formula & space group & method & K_0 [GPa] \\
\hline
Ni2Ti & Fd-3m, No. 227 & PBEsol & 202 \\
Ni5TiSc4 & P4/mmm, No. 123 & MACE-MPA-0 (machine-learned potential) & 112 \\